Calculated properties

* ScCu4Al (space group F-43m): PET-OMat-S (machine-learned potential) lowest optical phonon frequency at Γ (imaginary shown as negative) 83.36 cm⁻¹
* ordered PtBr2.5Cl0.5I (space group Cm): rVV10 effective mass of electrons 0.54 mₑ
* hexagonal diamond Si (space group P63/mmc), +4.5% shear strain between [1-100] and [0001]: PET-MAD-S 1.6 (machine-learned potential) lowest optical phonon frequency at Γ (imaginary shown as negative) 122.2 cm⁻¹
* CaPd3Au2 (space group P6/mmm): HISS calculated Eg 0.0 eV
* B4P2AsSb (space group R3m), at a pressure of 3 GPa: GFN1-xTB (tight binding) calculated Eg 0.9 eV
* ReAlPb (space group P4/nmm): DFT-PBEsol (remark: without LO-TO splitting) top zone-centre optical mode 356 cm⁻¹
* ZrNbV2Ge2 (space group P4mm): DFT-PBEsol elastic stiffness coefficient c33 345.3 GPa, elastic stiffness coefficient c44 85.84 GPa, Drude plasma energy ħω_p averaged over directions 3.592 eV, ħω_p,ab 3.934 eV, intraband plasma frequency ωp (E ∥ c) 2.785 eV, mean ρ0 × λ over crystal directions 16.08 10⁻¹⁶ Ω m²
* ordered MoSSe0.5Te0.5 (space group P3m1): DFT-r2SCAN (remark: doubtful: it includes the strain energy of another functional's geometry) formation energy from the elements -0.5 eV/atom
* In2BN2As (space group P3m1): PET-OMat-S (machine-learned potential) average volume per atom 16 Å3/atom
* TaSi (space group Immm): MS2 near-Fermi-level density of states (DOS, window half-width ≈ 0.2 eV) 0.210 states/eV per atom, mean Fermi velocity ⟨vF⟩ 3.879 10⁵ m/s
* Sr2H2BrI (space group P4mm): DFT-HSE06 effective mass of electrons 0.49 mₑ
* InAl6N7 (space group R3m), uniaxial strain ∥ [0001]: +0.5%: DFT-r2SCAN cell length a 3.143 Å, lattice constant c 54.72 Å, crystallographic density Dx 3.987 g/cc, mean nearest-neighbour distance 1.903 Å, min. Al–1NN distance 1.862 Å, maximum first-shell bond length around aluminum 1.921 Å